Simulation summary

PBEsol gives CsSnTe<sub>2</sub>S (No. 1) (remark: doubtful) an average electronic part of the relative permittivity of 9.424 and a directionally averaged long-wavelength refractive index of 3.070.
r²SCAN gives thallium metaniobate (TlNbO<sub>3</sub>) (No. 160) an average electronic part of the relative permittivity of 6.048 and a directionally averaged long-wavelength refractive index of 2.459.
r²SCAN gives CsCl<sub>3</sub> (No. 166) an average electronic part of the relative permittivity of 3.153, a directionally averaged long-wavelength refractive index of 1.776 and a birefringence (n<sub>e</sub> − n<sub>o</sub>) of 0.617.
r²SCAN gives KAuSeS (Pmc21) an average electronic part of the relative permittivity of 6.561 and a directionally averaged long-wavelength refractive index of 2.561.
PBEsol predicts that PbZn<sub>3</sub>Se<sub>2</sub>Te<sub>2</sub> (No. 38) (remark: doubtful) has an average electronic part of the relative permittivity of 10.81 and a directionally averaged long-wavelength refractive index of 3.288.
LDA predicts that K<sub>2</sub>P<sub>2</sub>SO<sub>5</sub> (No. 44) has an average electronic part of the relative permittivity of 2.162 and a directionally averaged long-wavelength refractive index of 1.470.
PBEsol gives Mg2Zn3SSe4 (Cm) an average electronic part of the relative permittivity of 6.017 and a directionally averaged long-wavelength refractive index of 2.453.
PBEsol predicts that ScBiO<sub>4</sub> (No. 13) (remark: doubtful) has an average electronic part of the relative permittivity of 6.329, an average lattice thermal conductivity at 300 K of 9.934 W/m·K, a mean κ<sub>lat</sub> of the monoisotopic crystal at T = 300 K of 9.939 W/m·K and a directionally averaged long-wavelength refractive index of 2.516.
r2SCAN+D3(BJ)-ATM predicts that ScPO<sub>3</sub> (No. 160) has an average electronic part of the relative permittivity of 3.556, a directionally averaged long-wavelength refractive index of 1.886 and a birefringence (n<sub>e</sub> − n<sub>o</sub>) of -0.132.
r²SCAN gives Al<sub>2</sub>TaNbO<sub>8</sub> (No. 71) an average electronic part of the relative permittivity of 4.491 and a directionally averaged long-wavelength refractive index of 2.119.
PBEsol gives CdSiBr<sub>6</sub> (No. 148) (remark: doubtful) an average electronic part of the relative permittivity of 5.557 and a directionally averaged long-wavelength refractive index of 2.357.
PBEsol gives Ga<sub>2</sub>ScAsS<sub>3</sub> (No. 8) (remark: doubtful) an average electronic part of the relative permittivity of 7.195 and a directionally averaged long-wavelength refractive index of 2.682.
r2SCAN+D3(BJ) gives BaSrTe<sub>2</sub> (No. 123) an average electronic part of the relative permittivity of 5.384, a directionally averaged long-wavelength refractive index of 2.320 and a birefringence (n<sub>e</sub> − n<sub>o</sub>) of -0.001.
r²SCAN predicts that Mg2Sn2Se3Te (Cm) (remark: doubtful) has an average electronic part of the relative permittivity of 14.19 and a directionally averaged long-wavelength refractive index of 3.766.
r²SCAN predicts that Mg2TeS (Cm) has an average electronic part of the relative permittivity of 4.517 and a directionally averaged long-wavelength refractive index of 2.125.
LDA gives KBrF<sub>2</sub> (No. 194) (lattice fixed to that of RbBrF<sub>2</sub>) an average electronic part of the relative permittivity of 2.208, a directionally averaged long-wavelength refractive index of 1.486 and a birefringence (n<sub>e</sub> − n<sub>o</sub>) of 0.204.